Simulation summary

CdSnCl6 (space group R-3) by DFT (PBEsol) => CBM effective mass 0.45 m_0
C$_{16}$H$_4$Cl$_4$N$_4$ (space group P-1), at 6 GPa by r2SCAN+D3(BJ) (remark: doubtful) => CBM effective mass 0.95 m_0
BaInAlO$_4$ (barium indium aluminum oxide) (space group I4mm) by DFT (PBEsol) => CBM effective mass 0.26 m_0
ordered Cs$_{0.5}$Na$_{0.5}$Te$_{0.5}$Se$_{0.5}$ (space group P3m1) by PBEsol+D3(BJ) => CBM effective mass 0.37 m_0
beta-V2O5 (space group P21/m), +3% uniaxial strain along [010], other dimensions held by r2SCAN+D3(BJ) (remark: doubtful: the result may have an error that comes from the set-up or the analysis) => CBM effective mass 1.20 m_0
Ge5S2SeTe2 (space group I4mm) by DFT (r2SCAN) => CBM effective mass 0.17 m_0
In$_2$AlAs$_3$ (indium aluminum arsenide) (space group Imm2) by DFT (r2SCAN) => CBM effective mass 0.06 m_0
carbon diselenide (CSe$_2$) (space group P4$_2$/mnm), at 1 GPa by HSE06+D3 (remark: doubtful) => CBM effective mass 1.02 m_0
ordered Cd$_{0.2}$Hg$_{0.2}$Zn$_{0.6}$Te (space group R3m) by DFT (r2SCAN) => CBM effective mass 0.07 m_0
NiAs-type BaO (space group P63/mmc), at 4 GPa by hybrid DFT (HSE06) => CBM effective mass 0.52 m_0 [lab value: BaO (phase not stated) at ambient pressure: electron mass 0.86 m_e (500 to 700 K, polaron, Hall mobility)]
Ba$_2$OTe (space group P4/nmm), -1% biaxial strain in the (001) plane by DFT (r2SCAN) => CBM effective mass 0.38 m_0
MgGa$_2$Se$_2$S$_2$ (space group C2) by DFT (PBEsol) => CBM effective mass 0.17 m_0
C4H4GaI3N2 (space group P-1), -3.6% biaxial strain in the (010) plane, other dimensions held by r2SCAN+D3(BJ) (remark: doubtful: the result may have an error that comes from the set-up or the analysis) => CBM effective mass 3.45 m_0
AlBr$_2$I (space group C2/m) by r2SCAN+D3(BJ) => CBM effective mass 0.98 m_0
ordered In$_{0.2}$Al$_{0.8}$P$_{0.4}$As$_{0.6}$ (space group I-4m2) by DFT (r2SCAN) (remark: doubtful) => CBM effective mass 0.40 m_0
ordered In$_{0.5}$Al$_{0.5}$Sb (space group R3m), -2% biaxial strain in the (0001) plane by DFT (PBEsol) (remark: doubtful) => CBM effective mass 0.04 m_0
K2NiF4-type Ba$_2$ZrO$_4$, +4.5% shear strain between [001] and [100] by GLLB-SC (remark: doubtful) => CBM effective mass 0.64 m_0
CBr4N2S3 (space group Pna21), at 3 GPa by DFT (LDA) => CBM effective mass 3.12 m_0
C$_2$H$_{10}$BN (space group P2$_1$/c) by HSE06+D3 => CBM effective mass 1.55 m_0
CaNbNO$_2$ (space group I4/mcm) by GAM (remark: doubtful) => CBM effective mass 0.33 m_0
CaHgAs (calcium mercury arsenide) (space group C2/m) by OFR2 (remark: doubtful: the gap is so narrow that the bands may be inverted) => CBM effective mass 0.18 m_0
InGaMgO$_4$ (indium gallium magnesium oxide) (space group R3m) by revTPSS => CBM effective mass 0.23 m_0
CH$_7$F$_5$N$_6$O$_2$S (space group P-1), at 3 GPa by HSE06+D3(BJ) => CBM effective mass 5.94 m_0
RbCaH3 (space group Pm-3m), +0.8% biaxial strain in the (001) plane by HSE03 => CBM effective mass 0.49 m_0
CsCdBiBr$_6$ (cesium cadmium bismuth bromide) (space group P-31c) by hybrid DFT (HSE06) => CBM effective mass 1.05 m_0
C$_{12}$H$_{14}$Cl$_4$N$_4$O$_2$Pt (space group P-1), at 3 GPa by HSE06+D3(BJ) => CBM effective mass 2.83 m_0
ordered In$_{0.375}$Ga$_{0.5}$Al$_{0.125}$P (space group Pm), +4.5% shear strain between [100] and [010] by DFT (LDA) => CBM effective mass 0.11 m_0
HfWO$_5$ (hafnium tungsten oxide) (space group C2/m), -0.5% uniaxial strain along [001] by AM05 (remark: doubtful) => CBM effective mass 1.24 m_0
ordered In$_{0.25}$Ga$_{0.25}$Al$_{0.5}$Sb (space group R3m) by DFT (r2SCAN) => CBM effective mass 0.05 m_0
C$_5$H$_9$NSe$_3$S (space group P1) by PBEsol+D3(BJ) => CBM effective mass 1.19 m_0
In4GaP4As (space group R3m) by DFT (r2SCAN) => CBM effective mass 0.08 m_0
ordered K$_{0.5}$Rb$_{2.5}$CuBr$_2$ (space group C2/m), on the lattice of KRb5Au2Br4 by DFT (PBEsol) (remark: doubtful) => CBM effective mass 0.75 m_0